{"formula": "Zn4SeS3", "sg": "P-43m", "case": "neutral S vacancy, 32-atom cell", "xc": "r²SCAN", "average outward movement of the atoms coordinating the defect site [Å]": -0.297, "displacement d_max of the most displaced host atom [Å]": 0.298}
{"formula": "ordered Ta0.4Nb0.6N", "sg": "No. 5", "xc": "PET-OMat-S (machine-learned potential)", "Voigt–Reuss–Hill shear modulus [GPa]": 220.8, "VRH-averaged elastic modulus E [GPa]": 541.6, "ν_VRH": 0.226, "longitudinal wave velocity of the polycrystalline aggregate [km/s]": 7.646, "S-wave velocity of the polycrystalline material [km/s]": 4.547, "Debye characteristic temperature from elastic data [K]": 673.0}